DFT results

formula & space group & functional & formation energy [eV/atom] \\
\hline
CsMo₃S₃ & P6₃/m, No. 176 & r2SCAN & -0.98 \\
Mn₄O₈Sr & C2/m, No. 12 & r²SCAN+U & -2.17 \\
In₃O₇Ta & P1̄, No. 2 & r2SCAN & -2.18 \\
NiSe₄V₂ & C2/m, No. 12 & r2SCAN & -0.81 \\